Q: What does r2SCAN give for Ge (Fd-3m) doped with 0.781 at.% substitutional O (3.4×10²⁰ cm⁻³) (periodic array of neutral dopants, at the undoped r2SCAN lattice, site symmetry mm2, no spin-orbit coupling, conduction band edge taken at L) (remark: not checked against measurements; another form is close in energy, and other methods may prefer it; its carriers are neither clearly free nor bound; the valence band edge is ill-defined)?
A: The calculated average in-gap impurity band energy relative to the VBM is 0.15 eV, the calculated lower edge of the in-gap impurity band relative to the VBM is -0.10 eV, the calculated upper limit of the impurity-induced band of gap states above the valence band maximum (VBM) is 0.40 eV, the proportion of in-gap impurity band states occupied by electrons is 5 %, the in-gap IB weight on O is 3 % and the fraction of the in-gap impurity band localized on the nearest neighbors of O is 34 %.

Task: estimate the LAK on r2SCAN geometries result for BAs (F-43m) with Cd on 3.12% of the B sites (1.1×10²¹ cm⁻³) (periodic array of neutral dopants, at the undoped r2SCAN lattice, no spin-orbit coupling) (remark: not checked against measurements; its carriers are neither clearly free nor bound; the valence band edge is ill-defined).
Answer: calculated average in-gap impurity band energy relative to the VBM 0.11 eV, calculated lower edge of the in-gap impurity band relative to the VBM -0.11 eV, calculated upper limit of the impurity-induced band of gap states above the valence band maximum (VBM) 0.42 eV, proportion of in-gap impurity band states occupied by electrons 63 %, in-gap IB weight on Cd 13 % and fraction of the in-gap impurity band localized on the nearest neighbors of Cd 27 %

Q: What does HSE06 on r2SCAN+rVV10 geometries give for substitutionally doped 2H-MoTe2 (P63/mmc, I on Te, site fraction 6.25%, N_I = 1.6×10²¹ cm⁻³) (bulk layered crystal, periodic neutral dopants, undoped r2SCAN+rVV10 lattice, site symmetry 3m, no SOC) (remark: not checked against measurements; another form is close in energy, and other methods may prefer it; its carriers are neither clearly free nor bound)?
A: The calculated average in-gap impurity band energy relative to the VBM is 0.98 eV, the calculated lower edge of the in-gap impurity band relative to the VBM is 0.59 eV, the calculated upper limit of the impurity-induced band of gap states above the valence band maximum (VBM) is 1.62 eV, the proportion of in-gap impurity band states occupied by electrons is 32 %, the in-gap IB weight on I is 2 % and the fraction of the in-gap impurity band localized on the nearest neighbors of I is 66 %.

Task: estimate the LAK on r2SCAN geometries result for diamond (Fd-3m) with 3.12% of the C atoms replaced by Al (5.5×10²¹ cm⁻³) (periodic charge-neutral doping, pristine r2SCAN lattice constants, SOC not included) (remark: not checked against measurements; its carriers are neither clearly free nor bound; the valence band edge is ill-defined).
Answer: calculated average in-gap impurity band energy relative to the VBM 0.26 eV, calculated lower edge of the in-gap impurity band relative to the VBM -0.41 eV, calculated upper limit of the impurity-induced band of gap states above the valence band maximum (VBM) 0.89 eV, proportion of in-gap impurity band states occupied by electrons 59 %, in-gap IB weight on Al 13 % and fraction of the in-gap impurity band localized on the nearest neighbors of Al 37 %

Q: What does r2SCAN give for Pb-doped ZnO (P63mc, 1.39% of Zn sites substituted, 5.9×10²⁰ cm⁻³) (periodic charge-neutral doping, pristine r2SCAN lattice constants, SOC not included) (remark: not checked against measurements)?
A: The calculated average in-gap impurity band energy relative to the VBM is 0.55 eV, the calculated lower edge of the in-gap impurity band relative to the VBM is 0.37 eV, the calculated upper limit of the impurity-induced band of gap states above the valence band maximum (VBM) is 0.58 eV, the proportion of in-gap impurity band states occupied by electrons is 100 %, the in-gap IB weight on Pb is 22 % and the fraction of the in-gap impurity band localized on the nearest neighbors of Pb is 55 %.

Task: estimate the r2SCAN result for Si (Fd-3m) doped with 0.781 at.% substitutional O (3.9×10²⁰ cm⁻³) (periodically arranged neutral dopants, cell fixed to the undoped r2SCAN one, site point group mm2, spin-orbit interaction omitted) (remark: not checked against measurements).
Answer: calculated average in-gap impurity band energy relative to the VBM 0.63 eV, calculated lower edge of the in-gap impurity band relative to the VBM 0.51 eV, calculated upper limit of the impurity-induced band of gap states above the valence band maximum (VBM) 0.83 eV, proportion of in-gap impurity band states occupied by electrons 0.0 %, in-gap IB weight on O 2 % and fraction of the in-gap impurity band localized on the nearest neighbors of O 43 %

Q: What does r2SCAN give for Pb-substituted InGaZnO4 (R3m, 11.1% of the Zn sublattice, 1.4×10²¹ cm⁻³) (gallium and zinc occupying different crystal layers, neutral dopant superlattice, r2SCAN cell parameters of the undoped host, SOC excluded) (remark: not checked against measurements)?
A: The calculated average in-gap impurity band energy relative to the VBM is 1.26 eV, the calculated lower edge of the in-gap impurity band relative to the VBM is 0.88 eV, the calculated upper limit of the impurity-induced band of gap states above the valence band maximum (VBM) is 1.35 eV, the proportion of in-gap impurity band states occupied by electrons is 100 %, the in-gap IB weight on Pb is 27 % and the fraction of the in-gap impurity band localized on the nearest neighbors of Pb is 52 %.

Task: estimate the HSE06 on r2SCAN geometries result for I-substituted InGaZnO4 (R3m, 2.78% of the O sublattice, 1.4×10²¹ cm⁻³) (Ga and Zn separated into different layers, periodic neutral dopants, 1Ga+3Zn neighbor site, undoped r2SCAN lattice parameters, w/o SOC) (remark: not checked against measurements; the valence band edge is ill-defined).
Answer: calculated average in-gap impurity band energy relative to the VBM 0.20 eV, calculated lower edge of the in-gap impurity band relative to the VBM 0.07 eV, calculated upper limit of the impurity-induced band of gap states above the valence band maximum (VBM) 0.30 eV, proportion of in-gap impurity band states occupied by electrons 100 %, in-gap IB weight on I 36 % and fraction of the in-gap impurity band localized on the nearest neighbors of I 7 %